Calculated properties

formula; system; functional; stretched O–O distance of the dissociating bond in the transition state [Å]; magnitude of the imaginary frequency at the transition state in the rigid-slab approximation [cm⁻¹]; q_Bader(ads) at the TS [e]; ZPVE correction to the forward barrier height [eV]
the reaction O2* → 2 O* on Ru(0001) precovered with 3.1 Me-amd per nm²; 1.59 nm² cell, Me-amd: N,N'-dimethylacetamidinate; rev-vdW-DF2; 1.65; 439; -1.11; -0.03